| crystal | symmetry | system | functional | remark | result | experimental value |
|---|---|---|---|---|---|---|
| orthorhombic ordered AuGa$_{1.75}$Al$_{0.25}$ | Amm2, #38 | neutral gallium-on-gold antisite (next to 8 Ga), relative to the pure elements, supercell of 24 atoms | PET-OMAD-S (machine-learned potential) | - | formation energy 0.81 eV | - |
| rhombohedral TiCrC$_2$ | R$\bar{3}$m, #166 | (11$\bar{2}$0) facet, film 8.8 angstroms in thickness | GGA-PBEsol | doubtful | work function 4.46 eV | - |
| TiFeB2 | Pmn21 | - | GGA-PBE | not the ground state | lattice constant a 3.017 Å; lattice constant b 5.583 Å; lattice constant c 4.384 Å | - |
| γ-InSe | - | atomically thin sheet, 1 monolayer | PBE+D3 | - | formation energy -0.49 eV/atom | - |
| orthorhombic ThReB$_4$ | Cmmm, #65 | iron-on-rhenium substitution, 1/4 substitution | SevenNet-0 (machine-learned potential) | - | substitution energy 0.19 eV | - |
| hexagonal TaSiC$_2$ | P6$_3$mc, #186 | (11$\bar{2}$0) facet, film 4.8 angstroms in thickness | GGA-PBE | doubtful: it includes the strain energy of another functional's geometry | surface energy 1.94 J/m2 | - |
| orthorhombic RbKNb$_2$O$_6$ | Amm2, #38 | nitrogen-on-oxygen substitution (site 4 of 4), 8.33% N doping | GGA-PBEsol | doubtful | calculated widest gap near the Fermi level 0.743 eV | - |
| orthorhombic ordered Sn$_{0.5}$Si$_{0.5}$O$_2$ | Cmmm, #65 | - | TASK | - | electron effective mass 0.33 m_e | - |
| SmMn2Si2 | I4/mmm | As substituting for Si, 1 in 10 | MACE-MPA-0 (machine-learned potential) | - | substitution energy -0.14 eV | - |
| hexagonal W$_3$Pd$_3$SiGe$_2$ | P$\bar{6}$, #174 | - | PET-OMat-S (machine-learned potential) | doubtful: the cell and its end members may not have kept one structure | energy of mixing from WPdGe and WPdSi in the P-62m structure -8.346 meV/atom | - |
| monoclinic ordered Mg$_{0.5}$Zn$_{0.5}$O | Cm, #8 | (010) facet, film 6.6 angstroms in thickness | DFT-LDA | - | electron affinity 3.53 eV | - |
| CaCl2-type SiO2 | Pnnm | under +0.8% of biaxial strain in the (100) plane | GGA-PBE | - | calculated widest gap near the Fermi level 5.072 eV; calculated gap between filled and empty levels 5.072 eV | unstrained SiO2 (phase not stated): band gap = 9.0 eV (300 K) |
| zinc-blende AlSb | - | (110) facet, film 10.9 angstroms in thickness | TPSS | - | ionization potential 4.88 eV | ionisation energy = 5.22 eV (single crystal, (110) face, 2e+17 carriers per cm³, 300 K, p-type, photoemission threshold) |
| trigonal Hf$_3$SSe$_5$ | P3m1, #156 | - | PBE+D3(BJ) | - | lattice constant a 3.704 Å; lattice constant c 18.09 Å | - |
| cubic B$_4$PN$_3$ | P$\bar{4}$3m, #215 | - | GGA-PBE | - | electron effective mass 0.36 m_e | - |
| rhombohedral Pb$_2$CGe | R3m, #160 | - | GGA-PBE | - | density of states within about 0.2 eV of the Fermi level 0.254 states/eV per atom; mean Fermi velocity 5.685 10⁵ m/s | - |